## gas-phase protolysis Rh(Me-amd)(CO)2 + HBr → RhBr(CO)2 + HMe-amd, HMe-amd: N,N'-dimethylacetamidine, Me-amd: N,N'-dimethylacetamidinate
ωB97X-D3(BJ) results
length of the newly formed Rh–Br bond in the first product: 2.37 Å
Mayer bond index for the Rh-Br bond formed in the first product: 0.84
q_Rh (Hirshfeld, product 1): 0.24 e
r(H–N) for the bond formed in the second product: 1.00 Å
Mayer bond order (MBO) of the newly formed H–N bond in the second product: 0.97

## the gas-phase protolysis Rh(C2H4)2(acac) + HBr → Rh(C2H4)2Br + Hacac, Hacac: acetylacetone (enol), acac: acetylacetonate
ωB97X-D3(BJ) results
length of the newly formed Rh–Br bond in the first product: 2.40 Å
Mayer bond index for the Rh-Br bond formed in the first product: 0.84
q_Rh (Hirshfeld, product 1): 0.36 e
r(H–O) for the bond formed in the second product: 1.01 Å
Mayer bond order (MBO) of the newly formed H–O bond in the second product: 0.86